Calculated properties

When gaseous Ru(chd)(CO)2 (name: dicarbonyl(1,3-cyclohexadiene)ruthenium) is calculated with G0W0@ωB97X-D3(BJ)//ωB97X-D3(BJ) (remark: not checked against measurements), the binding energy of occupied level 1 (counted from the highest, with levels of like energy grouped) is 8.0 eV, the binding energy of occupied level 2 (counted from the highest, with levels of like energy grouped) is 8.4 eV, the binding energy of occupied level 3 (counted from the highest, with levels of like energy grouped) is 8.5 eV, the binding energy of occupied level 4 (counted from the highest, with levels of like energy grouped) is 8.8 eV, the binding energy of occupied level 5 (counted from the highest, with levels of like energy grouped) is 9.7 eV and the binding energy of occupied level 6 (counted from the highest, with levels of like energy grouped) is 11.3 eV.
We ran harmonic transition-state theory on rev-vdW-DF2 on the reaction Si2H6* → SiH3SiH2* + H* on Si-terminated IrSi(011) (axes b < a < c) precovered with 5.1 F per nm² (A = 1.57 nm²) (remark: this method missed its lab check on clean surfaces' barriers; an adsorbed state may be short-lived; it may split as it lands) and found that its log10 of the forward rate constant in s⁻¹ (200 °C) is 11.3, its log10 of the forward rate constant in s⁻¹ (300 °C) is 11.5 and its log10 of the forward rate constant in s⁻¹ (400 °C) is 11.6.
We ran HISS on interstitial Ga near the interface of amorphous Al2O3 on amorphous InGaZn4O7 (0.2 Å into the amorphous Al2O3 from interface 1, bonded to 4 O at charge +3, bonded to 3 O + 2 Zn at charge +1) (remark: one site in one model; a metastable level in HSE06; the same calculation in HSE06 missed its lab check) and found that its transition level above valence band of amorphous InGaZn4O7 (+2/+1) is 2.43 eV.
When a lanthanum-on-zirconium substitution adjacent to a carbon-on-oxygen substitution in monoclinic ZrO2 (charge 0, spin 1/2, on the O site with 4 Zr at a mean 2.21 Å, about C1 symmetry, nucleus: La with 6 O at 2.25 to 2.46 Å and 1 C at 2.57 Å, part of the defect, 2.57 Å from the atom with the most spin) is calculated with HSE06 (remark: the isotropic part lacks core polarization), the isotropic ¹³⁹La hyperfine coupling a is 5.49 MHz and the axial ¹³⁹La hyperfine coupling b (A∥ = a + 2b) is 16.8 MHz.
We ran RPBE//rev-vdW-DF2 on iridium (100) substrate carrying an adsorbed layer of atomic carbon (A = 1.19 nm²) and found that its mean formation energy per adsorbate (0.8 per nm², against CH4(g) and H2(g)) is 1.21 eV, its mean formation energy per adsorbate (3.4 per nm², against CH4(g) and H2(g)) is 1.22 eV, its mean formation energy per adsorbate (5.0 per nm², against CH4(g) and H2(g)) is 1.30 eV and its mean formation energy per adsorbate (6.7 per nm², against CH4(g) and H2(g)) is 1.34 eV.
When the band of the Hf-O stretch of OH bonded to Hf (one mode per cell) at the reacting site before the step O-H* + SiCl4 → O-SiCl3* + HCl on hydroxylated (-111) surface of monoclinic HfO2 with 2.3 terminal OH/nm² and 2.3 bridging OH/nm² (simulation cell of 1.3 nm²) is calculated with PBEsol, the mean length of the stretching bonds is 2.049 Å.
We ran HISS on Au on Si's site with added H near the interface of SiO2 on Si0.75Ge0.25(001) strained to Si (located in Si0.75Ge0.25, interface 1 at a distance of 3.6 Å) (remark: one site in one model; one charge is only metastable; not checked against measurements) and found that its transition level above valence band of Si0.75Ge0.25 (+1/0) is -0.01 eV.
When the reaction O-H* + Mg(EtCp)2 → O-Mg(EtCp)* + EtCpH (first ligand exchange) on α-cristobalite SiO2(101) at a hydroxyl coverage of 4.9 nm⁻² (one OH per silanol Si) (simulation cell of area 1.63 nm²) is calculated with r²SCAN+rVV10 (remark: this method missed its lab check on barriers; the path ends above the lowest product, and the step's own rise may be far lower), the overall barrier (largest rise from any state to a later one, desorption included) is 1.19 eV.
We ran ωB97M-V/SMD//B3LYP-D4 on the aqueous cleavage of the Ti-O bond of TiF3-OTi(OH)3 (a cluster model of TiO2) by HCl (3 further explicit waters, etchant at 1 mol/L, its parts already together, a path on which the metal first binds the new group) (remark: this method missed its lab check; a structure keeps a stray imaginary mode; includes the metal's uptake of water; the metal may hold too few waters; forms with a further bridge, which can be much lower, were left out) and found that its electronic energy of the second intermediate relative to the separated reactants (with the bond whole and a new group other than water on the metal) is -111.8 kJ/mol.
We ran optB88-vdW//rev-vdW-DF2 on the reaction cyclo[CH(O)CHCH2CH2CHCH]* + O* → cyclo[CH(O)CHCHCH2CHCH]* + OH* on Rh(100) (remark: not checked against measurements) and found that its reaction energy (each species adsorbed separately) is -0.51 eV.
We ran B3LYP-D4/C-PCM on the wet-etch step in which aqueous HF breaks the In-O bond of In(OH)2(H2O)-OSn(OH)3 (cluster model of an IGZO- or ITO-type oxide of In, Ga, Zn or Sn) (3 additional explicit waters, etchant concentration 1 mol/L, via initial coordination of the entering group to the metal) (remark: this method missed its lab check; the metal has fewer neighbors than in many solids, so may react far more easily than its film; the metal may hold too few waters; ωB97M-V's barriers on metals are below measured ones; forms with a further bridge, which can be much lower, were left out) and found that its Gibbs energy rise at 25 °C (between the two points that set ωB97M-V's barrier) is 41.1 kJ/mol.
When Hf0.75Zr0.25O2 + 6.25 at.% Ba (cation basis), orthorhombic Pbca, antipolar, with 3.12% of O sites empty to balance the dopant charge (zero stress, one Hf23Zr7Ba2O62 special quasirandom structure (SQS)) is calculated with r²SCAN+rVV10, the mean Bader charge of Ba is 1.54 e, the mean Bader charge of Hf is 2.72 e, the mean Bader charge of Zr is 2.67 e and the mean Bader charge of O is -1.36 e.
When Pb-doped Sr4Ti3O10 (Ruddlesden-Popper phase, 1 Sr replaced per 2 formula units) (σ = 0, SG P1, aristotype RP axes, a ≤ b) is calculated with PBEsol (remark: the same calculation in PBEsol on the r2SCAN+rVV10 structure missed its lab check), the optical permittivity along a is 6.10, the optical permittivity along b is 6.02 and the optical permittivity along c is 5.86.
We ran LAK on r²SCAN geometries on an O atom (bonded to 3 Ga; 3.80 Å from the defect) at an O vacancy (charge +2; the missing O was bonded to 4 Ga; nearest metals Ga at 2.0 Å, Ga at 2.1 Å, Ga at 2.5 Å, Ga at 2.7 Å and Ga at 3.1 Å) in amorphous Ga2O3 (remark: such values missed their lab check; a learned potential made the glass) and found that its quadrupole coupling C_Q of ¹⁷O is 6.26 MHz.
When an In atom (bonded to 6 O; 3.25 Å from the defect) at interstitial H (charge -1; as H on metal; nearest metals Zn at 1.7 Å, Zn at 1.7 Å, Zn at 2.5 Å, Zn at 2.7 Å and In at 3.0 Å) in amorphous In-Ga-Zn oxide (In:Ga:Zn = 2:1:3) is calculated with r2SCAN (remark: not checked against measurements; a learned potential made the glass; usually not the lowest form at this charge; includes a lasting rearrangement of the glass; without the cell's charged background, about 0.2 eV higher per unit of positive charge; with the core hole its sign may differ), the initial-state In 1s binding-energy shift (relative to its element's mean in the defect-free film) is -0.04 eV and the initial-state In 1s binding-energy shift (relative to the same atom without the defect) is 0.19 eV.
When an O atom (bonded to 2 Ga; 2.68 Å from the defect) at an O vacancy holding one H (charge +1; as H on metal; the missing O was bonded to 3 Ga; nearest metals Ga at 1.6 Å, Ga at 2.0 Å, Ga at 3.0 Å, Ga at 3.1 Å and Zn at 3.3 Å) in a-GaZnO (Ga:Zn = 5:1) is calculated with r2SCAN (remark: not checked against measurements; a learned potential made the glass; includes a lasting rearrangement of the glass; without the cell's charged background, about 0.2 eV higher per unit of positive charge; with the core hole its sign may differ), the initial-state O 1s binding-energy shift (relative to its element's mean in the defect-free film) is -0.72 eV and the initial-state O 1s binding-energy shift (relative to the same atom without the defect) is -0.12 eV.
When cobalt diffusion in the Ru lattice is calculated with PBEsol (remark: the same calculation in r2SCAN missed its lab check), the migration barrier of the pair of substitutional Co and a vacancy on Ru sites is 2.17 eV.
We ran PBEsol on HSE06 geometries on a magnesium-on-aluminum substitution adjacent to a carbon-on-aluminum substitution in α-Al2O3 (charge -1, spin 1/2, about C1 symmetry, nucleus: Mg with 6 O at 1.94 to 2.10 Å, part of the defect, 2.96 Å from the atom with the most spin) and found that its quadrupole coupling eQVzz/h of ²⁵Mg is 6.79 MHz and its net spin on the atom (in its Voronoi cell) is 0.003 electrons.
When a surface Zn atom (bonded to 3 O, and to O of the adsorbate; 1.3 Å below the adsorbate-free surface's top heavy atom) beside the adsorbed product of the step O-SnMe3* + H2O → O-SnMe2(OH)* + CH4 (earlier: SnMe4 binds at O-H and loses Me as CH4) on ZnO(0001) (wurtzite, hydroxylated, 5.6 bridging OH/nm²) (surface coverage 0.92 nm⁻²) is calculated with r²SCAN ΔSCF on r²SCAN+rVV10 geometries (remark: its lab check passed, but had no case like this; the slab has an unscreened polarization field; the product may have lower forms), the final-state (screening) part of the Zn 2p3/2 shift (relative to the substrate's own line) is 0.13 eV.
We ran HSE06 on a titanium-on-silicon substitution adjacent to a carbon-on-silicon substitution in β-Si3N4 (net spin moment: 1 μB for charge -1, 0 μB for charge -2, metastable defect configuration for charge -1) (remark: the spin is unsure; a lower electronic state was found; such values missed their lab check) and found that its emission width at 0 K (electron capture at charge -1) is 0.60 eV and its emission width at 0 K (hole capture at charge -2) is 0.70 eV.
When a zero-bias MIM junction of FE HfO2(001) (Pca2_1) with W(110) on both sides (8 cation planes thick, bcc W strained to fit the film, abrupt single-domain model, polarization counted from cubic fluorite, with 1 O added for each outermost cation at its top interface, at the bottom electrode) is calculated with RPBE on r²SCAN+rVV10 geometries (remark: the same calculation in r2SCAN+rVV10 missed its lab check; includes any change in the interface's bonding), the change in the electron barrier on polarization switching (pointing away from the electrode minus toward it) is -0.52 eV.
When an oxygen-on-nitrogen substitution adjacent to a germanium-on-aluminum substitution in wurtzite AlN (charge -1, spin 1/2, about C1 symmetry, nucleus: Al with 1 O at 1.84 Å and 3 N at 1.90 to 1.96 Å, 2.77 Å from the atom with the most spin) is calculated with DD-PBE0 on HSE06 geometries (remark: this charge is never the stable one; the sign means little, as η is near 1), the quadrupole coupling eQVzz/h of ²⁷Al is -3.44 MHz.
When the gas-phase reaction Zn(C5Me5)2 → Zn(C5Me5) + C5Me5 is calculated with a collision-limit estimate on ωB97M-V//PBE0-D3(BJ) (remark: not checked against measurements), the log10 of an upper bound on the high-pressure rate constant in s⁻¹ (200 °C) is -6.3, the log10 of an upper bound on the high-pressure rate constant in s⁻¹ (300 °C) is -1.8 and the log10 of an upper bound on the high-pressure rate constant in s⁻¹ (400 °C) is 1.4.
We ran rev-vdW-DF2 on an ordered monolayer of the carboxylic acid C5H10O2 (R-COOH → RCOO* + ½ H2, R = butyl) on bare Pt(111) (3.75 molecules per nm², 1 per cell) (remark: this kind of calculation missed its lab check) and found that its monolayer thickness (from the uncoated surface's top atom to the molecules', not counting H) is 5.2 Å.